Crystal & System & Method & Remark & Activation barrier from reactants adsorbed at infinite separation [eV] \\
\hline
reaction Ir(acac)(CO)2* + O* → Ir(acac)(CO)* + CO2* on Ir(111) precovered with 7.4 O per nm² & 1.61 nm² cell, acac: acetylacetonate & rev-vdW-DF2 & this method missed its lab check on clean surfaces' barriers; the barrier may be too low, as DFT didn't follow the whole path & 1.72 \\
reaction CHC(O)CHCO* + O* → CC(O)CHCO* + OH* on the Rh(100) surface & - & optB88-vdW//rev-vdW-DF2 & the same calculation in rev-vdW-DF2 missed its lab check & 1.01 \\